monoclinic Cu2GeS3(010)/cubic SrZrO3(110) | r2SCAN+rVV10 | ideal work of separation (W_sep): 1.15 J m-2 | closest atomic contact across the interface: 1.79 Å | interface dipole (ID): 1.33 eV